First-principles data

[r2SCAN+D3(BJ)-ATM] Al4 Au8 Ca1 in C2/m, aluminum-site germanium, site fraction 1/8: density of states within about 0.4 eV of the Fermi level = 0.296 states/eV per atom
[DFT-r2SCAN] gallium vanadate (GaVO4) in C2/m, (0 0 1)-oriented surface, film 6.2 angstroms in thickness: computed smallest direct gap = 2.646 eV
[HISS] Co2 Ir1 in P-6m2 (remark: not the ground state; doubtful: the run may have ended in a false, metastable or unconverged electronic or spin state): spin polarisation near the Fermi level = -39.00 %, largest spin moment on one atom = 2.278 μB
[DFT-r2SCAN] ordered Sc0.5Al0.5N in P3m1, aluminum-site germanium (site 1 of 2), site fraction 1/8: lattice constant a = 3.295 Å, lattice constant c = 10.60 Å, mean distance from the doped site to its 4 nearest neighbours = 1.941 Å, change in volume per atom = 0.610 %